Al2BiP (I-42d) by r2SCAN → calculated energy gap 1.20 eV
BaPbTi2O6 (Amm2) by HSE06 → calculated energy gap 3.46 eV